(110)-oriented rutile SnO₂ with a bare surface (surface unit cell of 1.29 nm²) was studied in r²SCAN+rVV10 (remark: sensitive to the slab's thickness), where its valence-band maximum (VBM) of the upper half-slab on the absolute vacuum scale equals -7.85 eV and its conduction band minimum of the slab's upper half relative to vacuum equals -6.41 eV.
Within RPBE, Ti on Ta's site in Ta (Im-3m) (remark: the same calculation in PBEsol missed its lab check) is found to have a V_rel of -1.0 Å³, a biaxial strain coefficient of the formation energy, (110) plane, tensile strain positive of 12 meV/% and a formation energy change per unit tensile strain under [100] uniaxial stress of 3 meV/%.
Within rev-vdW-DF2//r²SCAN+rVV10, the reaction OH(surface) + 1/2 F2(g) → F(surface) + 1/2 O2(g) + 1/2 H2(g) on α-quartz SiO₂(0001) surface bearing 9.7 geminal silanols per nm², with 3.5 OH per nm² then replaced by F (surface unit cell of 1.44 nm²) (remark: not checked against measurements) is found to have an avg. reaction energy, zero to current coverage of -0.44 eV.
the gas-phase dissociation SiMe(CF3)⁺ → SiMe + CF3⁺ was studied in ωB97M-V//ωB97X-D3(BJ) (remark: not checked against measurements), where its dissociation energy D_0 equals 3.29 eV.
Cd-doped antipolar orthorhombic Pbca ZrO₂ with 9.38% Cd on the cation sites and 4.69% charge-compensating O vacancies on the O sites (stress-free, Zr₂₉Cd₃O₆₁ SQS supercell, one configuration) was studied in DFT-PBEsol (remark: not checked against measurements), where its shortest lattice parameter of the pseudocubic cell equals 5.052 Å, its intermediate pseudo-cubic cell parameter equals 5.121 Å and its length of the longest pseudocubic cell edge equals 5.205 Å.
The etch step *PtCl3 + *Cl → PtCl4(g) (the Pt is an adatom, and takes Cl from the terrace) on Pt(111) with a terrace Cl density of 0.9 per nm² (surface unit cell of 1.07 nm²) was studied in transition-state theory on r²SCAN+rVV10 (remark: not checked against measurements; its electronic state is in doubt; the products lie above the transition state), where its log10(k/s⁻¹) for barrier crossing at 25 °C equals 3.3, its log10(k/s⁻¹) for barrier crossing at 250 °C equals 7.3 and its log10(k/s⁻¹) for barrier crossing at 600 °C equals 9.5.
Al2Me6 adsorbed on hydroxylated α-Al2O3(0001), with 15.3 bridging OH per nm² (coverage 0.73 per nm², intact) was studied in HSE06-D3//r²SCAN+rVV10 (remark: not checked against measurements; partly dissociated, with a bond stretched by over 18%), where its adsorption energy E_ads (negative = exothermic) equals -1.56 eV.
Within DFT-PBEsol, an N vacancy in a stack of orthorhombic Hf0.5Zr0.5O2 between TiN(111) electrodes (in the electrode, 3.5 Å from interface 1, coordinated by 6 Ti, 6.3×10¹³ cm⁻²) (remark: one site in one model; the oxide holds a little charge at the Fermi level; only its sign was checked against measurements) is found to have a change in the barrier to electrons at the gate electrode (positive when the effective work function goes up) of 0.02 eV.
an anatase TiO₂ supercell of 16 formula units with 1 Ti replaced by Pb and 1 O vacancy (most stable of the arrangements considered, mechanically free, symmetry Pm) was studied in r²SCAN+rVV10 (remark: not checked against measurements), where its average bond length at the Ti sites equals 1.936 Å, its effective coordination number of Ti equals 5.7, its average bond length at the Pb sites equals 2.298 Å and its effective coordination number of Pb equals 4.1.
An In atom (bonded to 4 O and 1 H; to 5 O without the defect; 2.05 Å from the defect) at an O vacancy holding one H (charge +1; as H on metal; the missing O was bonded to 2 In and 2 Zn; nearest metals Zn at 1.8 Å, Zn at 1.9 Å, In at 2.0 Å, In at 2.6 Å and In at 3.7 Å) in amorphous In-Ga-Zn oxide (In:Ga:Zn = 4:2:3) was studied in DFT (r2SCAN) (remark: not checked against measurements; a learned potential made the glass; without the cell's charged background, about 0.2 eV higher per unit of positive charge; with the core hole its sign may differ), where its ΔE_B(In 1s, initial state) with respect to the pristine-film In average equals 0.62 eV and its initial-state indium 1s core-electron binding energy minus that of the same atom without the defect equals 0.66 eV.
Within rev-vdW-DF2, Al(C₂H₅)₂(ads) → Al(C₂H₅)(ads) + C₂H₅(ads) on Al₃Ti(110) with Al termination (remark: this method missed its lab check; no saddle, as the path falls straight to the products; the top lies below the separated reactants or products) is found to have an energy of the highest point on the proposed path relative to the adsorbed reactant of 0.00 eV.
Within rev-vdW-DF2, an ordered monolayer of the alkene C8H8 (Si-H* + R-CH=CH2 → Si-CH2CH2R*, R = phenyl) on H-terminated Si(111) (one H per surface Si atom) (3.13 molecules/nm², 2 per cell) (remark: this kind of calculation missed its lab check; such tilts were far too large) is found to have an average tail tilt angle from the surface normal of 17.5 degrees.
O interstitial in amorphous InGaZnO₄ (cooling rate 3 K/ps) (E_F = E_CBM, μ_O = ½E(O₂), peroxide site, bond lengths at q = 0: O(1)–Ga 1.92 Å, O(1)–In 2.22 Å, O(2)–Ga 1.94 Å, O(2)–In 2.14 Å) was studied in DFT (r2SCAN) (remark: a learned potential made the glass; not checked against measurements, and a related check on crystals missed; a single hole may be bound too weakly; one site in one model), where its charged-state formation energy (q = -1) equals 0.37 eV.
an O vacancy near the interface of amorphous HfO2 on amorphous Al2O3 (0.9 Å into the amorphous HfO2 from interface 1, total charge +1, reaction: H in the O vacancy → the vacancy + H on a nearby anion) was studied in HISS (remark: one path at one site in one model; an end point may not be fully relaxed; not checked against measurements), where its forward activation energy equals 2.69 eV, its activation energy of the reverse reaction equals 0.48 eV and its reaction energy equals 2.21 eV.
the aqueous cleavage of the Ge-N bond of Ge(OH)3-NHGeH3 (a cluster model of germanium oxynitride) by HF with H3O⁺ (3 further explicit waters, etchant at 1 mol/L, its parts already together, associative path) was studied in LC-ωPBE-D3(BJ)/SMD//B3LYP-D4 (remark: this method missed its lab check), where its ΔG of the reactant complex vs. separated reactants (25 °C) equals -20.5 kJ mol⁻¹, its Gibbs energy of activation for TS1 measured from the separated reactants (Ge-F formation and H transfer, 25 °C) equals -10.7 kJ mol⁻¹, its G_rel of the intermediate (adduct, 25 °C, separated reactants as reference) equals -46.8 kJ mol⁻¹, its G_rel(TS2) at 25 °C (Ge–N bond rupture, isolated reactants = 0) equals 11.7 kJ mol⁻¹ and its Gibbs free energy change from the separated reactants to the product complex at 25 °C equals -61.7 kJ mol⁻¹.
A C atom (bonded to 3 H and C) of intact adsorbed EtOH on clean m-HfO₂(1̄11) (adsorbate coverage of 0.76 per nm²) was studied in r²SCAN+rVV10, where its internuclear distance of the carbon-hydrogen bond equals 1.09 Å, its bond distance R(C–C) equals 1.51 Å and its vertical distance above the highest heavy atom of the adsorbate-free surface equals 2.3 Å.
dissociation of adsorbed SiCl₂ into adsorbed SiCl and an adsorbed Cl atom on Si-terminated PtSi(011) (axes b < a < c) was studied in harmonic transition-state theory on RPBE//rev-vdW-DF2, where its log10 k_f(200 °C) in s⁻¹ equals 7.9, its log10 k_f(300 °C) in s⁻¹ equals 8.7, its log10 k_f(400 °C) in s⁻¹ equals 9.3, its log10 of the reverse reaction rate per site in s⁻¹ at unit coverages and 300 °C equals 4.0 and its log₁₀ of the surface reaction probability per collision from the gas phase at 300 °C equals 0.0.
the formation of [WO₃(C₆H₄O₂)(H₂O)]²⁻(aq) and H⁺(aq) from [WO₂(C₆H₄O₂)(OH)(H₂O)]⁻(aq) (ligand, in any protonation state: catecholate) was studied in ωB97M-V/SMD//B3LYP-D4 with 12 explicit outer waters (remark: this method missed its lab check; the method's mean absolute error on like measurements is 1.6 log units), where its acid dissociation constant (pKa) at 25 °C equals 7.0 and its standard-state reaction Gibbs free energy (25 °C) equals 39.8 kJ mol⁻¹.
Within r²SCAN-D4//ωB97X-D3(BJ), dissociative attachment (e + Bi(OH) → OH⁻ + Bi, gas phase) (remark: not checked against measurements) is found to have a thermochemical reaction threshold ΔE(0 K) of 1.12 eV.
Within DFT (r2SCAN), an In atom (bonded to 6 O; 2.89 Å from the defect) at interstitial H (charge -1; as a hydroxyl; nearest metals In at 2.6 Å, In at 2.6 Å, Zn at 2.7 Å, In at 2.7 Å and In at 2.9 Å) in amorphous In-Zn oxide (In:Zn = 1:1) (remark: not checked against measurements; a learned potential made the glass; it may ionize in a larger cell; metals trap two of the electrons, and in HSE06 such forms are almost never as stable as charge +1; without the cell's charged background, about 0.2 eV higher per unit of positive charge; with the core hole its sign may differ) is found to have a ΔE_B(In 1s, initial state) with respect to the pristine-film In average of -0.36 eV and an initial-state indium 1s core-electron binding energy minus that of the same atom without the defect of 0.08 eV.
Within B2GP-PLYP-D3(BJ)//ωB97X-D3(BJ), gaseous Ga(SiCl3)Cl2 (name: dichloro(trichlorosilyl)gallium) (remark: not checked against measurements) is found to have a vertical ionisation energy (VIE) of 10.49 eV, an AIE of 9.73 eV, a vertical electron affinity of 0.89 eV, an EA_adiab of 2.03 eV and a vertical detachment energy (VDE) of the anion of 3.16 eV.
A Mo atom (bonded to 6 C, and to Si of the surface) of intact adsorbed Mo(CO)6 on CoSi₂(111) (bare, Si-Co-Si termination) (adsorbate coverage of 0.91 per nm²) was studied in r²SCAN ΔSCF on r²SCAN+rVV10 geometries (remark: not checked against measurements; at best metastable, as a reacted form is lower; less sure for a transition metal in a compound), where its vacuum-referenced Mo 3d5/2 binding-energy shift from Mo bonded to 6 C in gas-phase molybdenum hexacarbonyl (using the adsorbate-free surface's work function) equals -0.90 eV, its initial-state part of the Mo 3d5/2 shift (relative to Mo bonded to 6 C in gaseous hexacarbonylmolybdenum, after adding the adsorbate-free surface's work function) equals 1.26 eV and its final-state (screening) part of the Mo 3d5/2 shift (relative to Mo bonded to 6 C in gaseous hexacarbonylmolybdenum, after adding the adsorbate-free surface's work function) equals -2.16 eV.
Within optB86b-vdW on r²SCAN geometries, a Zn dopant on a Mo site in MoSi₂ (moly disilicide) (I4/mmm) (remark: not checked against measurements; may not be converged with the cell's size) is found to have a solution energy of Zn relative to bulk Zn and bulk Mo of 3.76 eV.
The etch step *MoO2Cl + *Cl → MoO2Cl2(g) (the Mo is an adatom, and takes Cl from the terrace) on Mo(110) with a terrace Cl density of 3.6 per nm² (surface unit cell of 1.12 nm²) was studied in transition-state theory on RPBE//r²SCAN+rVV10 (remark: not checked against measurements; the products lie above the transition state), where its log10(k/s⁻¹) for barrier crossing at 25 °C equals 2.8, its log10(k/s⁻¹) for barrier crossing at 250 °C equals 7.0 and its log10(k/s⁻¹) for barrier crossing at 600 °C equals 9.3.
Within RPBE//rev-vdW-DF2, the reaction AlH(CH3)2* → Al(CH3)2* + H* on Al-terminated θ-CuAl2(001) precovered with 21.9 Cu per nm² (1.46 nm² cell) (remark: this method puts whole depositions too far uphill; the surface itself rearranges; the layer rearranges into a lower form than its reference; it may split as it lands; an adsorbed state may be short-lived; the layer has a lower arrangement that the search missed; the layer is metastable; the products may have a lower form, or attract) is found to have a Δ_rE for separately adsorbed species of 1.21 eV.
oxygen interstitial near the heterointerface of an amorphous SiO₂ film on amorphous InGaZnO₄ (0.4 Å into the amorphous InGaZnO4 from interface 2, bonded to 1 O + 1 Si at charge +1, bonded to 1 Si + 1 Zn at charge -2) was studied in hybrid DFT (HSE06) (remark: one site in one model; the glass itself may hold the carrier; the defect moves or rebonds away from this site; not converged with the cell's size; this method missed its lab check; includes rebonding), where its mass-weighted displacement ΔQ between charge states 0 and -2 equals 20.3 amu^½ Å.
Within r²SCAN+rVV10, an O vacancy near the interface of SiO₂ on 4H-SiC, polar (0001)/(000-1) faces (0.9 Å into the amorphous SiO2 from interface 1, the Si face, (0001), of 4H-SiC against SiO2, total charge 0, reaction: Si-Si + H2O → Si-OH + H-Si) (remark: one path at one site in one model; the bonds that change differ from those named; an end point may not be fully relaxed; not checked against measurements) is found to have a relative energy of the initial state (zero: separated neutral site and H₂O gas molecule) of -0.61 eV and a final-state energy relative to the isolated neutral site and gas-phase H₂O of -0.81 eV.
missing oxygen atom in amorphous Ga-Zn oxide with an Ga-to-Zn atomic ratio of 1:2 (156-atom model no. 7) was studied in HISS + transition-state theory with r²SCAN prefactors (remark: a learned potential made the glass; not checked against measurements; corrected for the glass's own relaxation), where its log₁₀(D / cm² s⁻¹) at 100 °C for E_F = E_CBM, including trapping at q = 0 equals -32.0, its log₁₀(D / cm² s⁻¹) at 200 °C for E_F = E_CBM, including trapping at q = 0 equals -24.8, its log₁₀(D / cm² s⁻¹) at 300 °C for E_F = E_CBM, including trapping at q = 0 equals -20.2 and its log₁₀(D / cm² s⁻¹) at 400 °C for E_F = E_CBM, including trapping at q = 0 equals -16.9.
the H–Sb pair (neutral atoms, isolated) (screened-to-unscreened ratio of the internuclear potential, for the lowest state found) was studied in scalar-relativistic r²SCAN (remark: not checked against measurements), where its screening function φ(0.6 Å) equals 0.0579, its screening function φ(0.7 Å) equals 0.0414, its screening function φ(0.8 Å) equals 0.0292, its screening function φ(0.9 Å) equals 0.0198, its screening function φ(1 Å) equals 0.0124 and its screening function φ(1.1 Å) equals 0.00672.
A Mg dopant on a Ga site in wurtzite gallium(III) nitride (charge-state-specific ground-state geometry) was studied in DFT (r2SCAN) (remark: not checked against measurements), where its lowest eigenvalue of the elastic dipole tensor in charge state -1, with the Fermi level at the VBM (positive for lattice expansion) equals 2.9 eV, its middle principal elastic dipole moment at charge -1, Fermi level at VBM (sign convention: positive expands the crystal) equals 2.9 eV and its largest elastic dipole eigenvalue at charge -1, Fermi energy at the valence-band maximum (positive if the lattice expands) equals 4.7 eV.
Within rev-vdW-DF2//r²SCAN+rVV10, the reaction SiH3* + H* → SiH2* + H2(g) (elimination from an adsorbed fragment; the group's H leaves with the other site's H) at two neighbouring atoms of a step's edge (Si-SiH3 and Si-H) on stepped (0001̄) surface of 4H-SiC (bilayer step height), all other surface sites capped by H (surface cell area 2.62 nm²) (remark: not checked against measurements) is found to have a forward activation energy of 2.99 eV and a reverse barrier from the adsorbed products of 1.70 eV.
Sn diffusion by exchange with a vacancy in AlTiN₂ (I4₁/amd) (alloy with ordered site occupancy, diffusing atom at a N lattice site, forming a pair with a missing N atom) was studied in optB86b-vdW on r²SCAN geometries (remark: not checked against measurements; activation energies built on it missed their lab check), where its diffusion barrier along [010] equals 3.57 eV, its upper bound on the migration barrier for three-dimensional diffusion equals 3.57 eV and its highest saddle-point energy for solute jumps, relative to the most stable solute–vacancy pair equals 2.13 eV.